DFT results

A tungsten–oxygen defect pair (W_In–Oᵢ) in cubic indium oxide (charge +3, on the In site with 6 O at 2.13 to 2.23 Å, atom: W with 7 O at 1.87 to 2.06 Å, part of the defect) was studied in PBEsol ΔSCF on r2SCAN geometries (remark: such values missed their lab check, which had only other elements), where its W 4f core-level shift with respect to W_In in the +3 charge state equals 0.08 eV.
A chlorine–hydrogen defect pair (Cl_S–Hᵢ) in 2H-tungsten disulfide (2H polytype, at the measured lattice, charge 0, atom: W with 1 H at 1.62 Å and 5 S at 2.38 to 2.39 Å, 1.6 Å from the defect) was studied in r2SCAN ΔSCF (remark: such values missed their lab check, which had only other elements), where its W 4f core-level shift relative to the perfect crystal equals -0.67 eV, its W 4f BE shift due to initial-state effects, relative to the perfect lattice equals -0.73 eV and its final-state term of the W 4f CLS (referenced to the defect-free bulk) equals 0.06 eV.
Within HSE06 ΔSCF on HSE06+D3(BJ) geometries, a W atom (bonded to 5 Se at 2.49 to 2.54 Å and 1 W at 3.09 Å; 2.5 Å from the defect's centre; 3.1 Å into the monolayer WSe2 from the interface) at a Se vacancy (charge -1; spin moment 1 μB; 1.6 Å into the monolayer WSe2 from the interface) in a stack of amorphous HfO₂/monolayer WSe₂ stack (remark: atoms' shifts narrowly missed their lab check; one small model of the interface; the mean of any spin-split line) is found to have a core-level W 4f binding-energy shift (relative to the mean line inside the monolayer WSe2 without the defect) of -0.64 eV.
A nitrogen–tungsten defect pair (N_O–W_In) in IGZO (P2/m) (Ga and Zn ordered in rows, charge +2, on the In site with 6 O at 2.17 to 2.23 Å and the O site with 1 Ga at 1.94 Å and 3 In at 2.21 to 2.23 Å, atom: W with 1 N at 1.80 Å and 5 O at 1.95 to 2.35 Å, part of the defect) was studied in r2SCAN ΔSCF (remark: such values missed their lab check, which had only other elements; less sure, as charge may have moved towards the hole), where its W 4f core-level shift with respect to W_Ga in the +3 charge state equals -1.18 eV and its final-state relaxation contribution to the W 4f BE shift (reference: W on the Ga sublattice at charge +3) equals -0.12 eV.